Simulation summary

- Cu₂ZnSiSe₂Te₂ in Fmm2, orthorhombic: SCAN+rVV10 calculated widest band gap in the vicinity of the Fermi level 0.261 eV, calculated E_LUMO − E_HOMO 0.261 eV
- Au₅Cu, (010) film, about 8 Å thick ({11-20} on the underlying hexagonal axes), with Ag for the outermost Au: vdW-DF-cx (remark: doubtful) density of states N(E) averaged over approximately EF ± 0.2 eV 0.369 states/eV per atom
- Hf₂TiN in Immm, orthorhombic, (010) surface, 8.1 Å film: r²SCAN+SOC E_surf 2.02 J/m^2
- La₄RhIn in C2/c, monoclinic, (001) surface, 11.2 Å film: r²SCAN work function φ 2.67 eV
- GaBNP in Pmc2₁, orthorhombic, boron-site aluminum, 1 in 8: r²SCAN+D3(BJ) ΔE_sub -0.96 eV
- TaCo in Cmcm, orthorhombic, (110) surface, 8.5 Å film: HSE calculated Eg 0.00 eV
- Ag4Cu in C2/c, (001) surface, 9.2 Å film: DFT-LDA work function φ 4.83 eV
- Mo3W3Si2 in R32: r²SCAN formation energy per atom -0.20 eV/atom
- La₂MoO₅ in I4/m, tetragonal, molybdenum-site niobium, 1 in 4: r²SCAN ΔE_sub -1.59 eV
- Pt2NiAl3 in R3m: GGA-PBEsol elastic constant C33 203.1 GPa, elastic constant C44 26.22 GPa, νH 0.434
- SnGe12Si3 in Pm, Al substituting for Ge (site 9 of 12), 1 in 24: r²SCAN a-axis lattice constant 6.977 Å, unit cell dimension b 4.006 Å, length of lattice vector c 13.38 Å, average distance from the dopant site to its 4 nearest neighbors 2.446 Å, relative change in volume per atom 0.406 %
- AlGeP in P3m1: PBEsol+SOC calculated lowest direct band-gap energy E_dir 0.930 eV
- Mn₂ZnC in R3m, rhombohedral, (112̄0) surface, 8.4 Å film: DFT-LDA density of states N(E) averaged over approximately EF ± 0.2 eV 0.758 states/eV per atom, spin polarisation of the electronic states near the Fermi level 3.95 %, highest spin moment of any atom 2.700 μ_B
- CuAu-ordered copper indium disulfide, indium-site molybdenum, 1 in 8: r²SCAN total spin moment ms of the cell 1 μ_B, highest spin moment of any atom 0.694 μ_B
- La₂Ru₂GeSi in P4mm, tetragonal, neutral vacancy on the ruthenium sublattice, 24-atom cell, from the pure elements: HSE (remark: doubtful: it includes the strain energy of another functional's geometry) defect formation enthalpy ΔHf 2.33 eV
- Ta3Nb2CrC6 in P3m1, neutral Ta-on-Nb antisite (site 2 of 2), 48-atom cell, from the pure elements: SevenNet-0 (machine-learned potential) defect formation enthalpy ΔHf -0.26 eV
- MoMnIr₂ in P4/mmm, tetragonal, neutral interstitial nitrogen atom, 32-atom cell: GGA-PBEsol largest atomic shift in the host crystal 0.166 Å
- La₃B₂N₄ in Immm, orthorhombic, (100) surface, 3.6 Å film: r²SCAN work function φ 2.60 eV
- Ag₇In₆ in R3̄m, rhombohedral: GGA-PBEsol formation energy per atom -0.02 eV/atom
- Nb3Sb in Pm-3n, neutral Nb vacancy, 32-atom cell, Sb-rich: r²SCAN defect formation enthalpy ΔHf 2.10 eV
- CrFeSi in F4̄3m, cubic, (110) surface, 9.4 Å film: GGA-PBEsol E_surf 3.04 J/m^2
- Zn₃CdHg₆S₂Te₈ in Cm, monoclinic: Stillinger-Weber (force field) G_VRH 17.27 GPa, modulus of elasticity (Hill average) 46.28 GPa, maximum zone-centre vibrational frequency of the computational cell 394.8 cm-1, νH 0.340, longitudinal sound velocity vl (polycrystalline) 3.151 km/s, vt (polycrystal) 1.550 km/s
- half-Heusler TiNiGe in F-43m: GGA-PBEsol average volume per atom 14.6 Å3/atom
- Pt₄NiCuAl₉ in P1, triclinic, neutral vacancy on the aluminum sublattice (site 5 of 9), 45-atom cell, from the pure elements: HSE (remark: doubtful: it includes the strain energy of another functional's geometry) defect formation enthalpy ΔHf 2.63 eV
- Ni₇Si₃ in C2/m, monoclinic: PET-OMat-S (machine-learned potential) average volume per atom 10.9 Å3/atom
- scandium orthoaluminate (ScAlO₃) in P2₁/m, monoclinic, (010) surface, 6.5 Å film: HSE avg. NN distance rNN 1.807 Å, film thickness t from the outermost nuclear positions 5.016 Å, shortest interatomic distance 1.683 Å
- CuIn₂AsS₂ in I4̄m2, tetragonal, (100) surface, 6.1 Å film: MACE-MPA-0+D3(BJ) (machine-learned potential) E_surf 0.70 J/m^2
- Ag₂CdSiS₃Se in Cm, monoclinic: r²SCAN average volume per atom 23.0 Å3/atom
- Ca₂MgCu₃As₄ in P4̄m2, tetragonal: HSE density of states N(E) averaged over approximately EF ± 0.4 eV 0.087 states/eV per atom
- ZnAlPS in R3m, rhombohedral, (112̄0) surface, 17.2 Å film: r²SCAN E_surf 0.79 J/m^2
- Hf₃RhPd₂Al₃ in P6̄2m, hexagonal, (101̄0) surface, 6.2 Å film: mBEEF (remark: doubtful: it includes the strain energy of another functional's geometry) E_surf 2.04 J/m^2
- alpha-elemental tin, bromine substitutional, 1 in 32: r²SCAN+SOC (remark: doubtful: it includes the strain energy of another functional's geometry) ΔE_sub 0.88 eV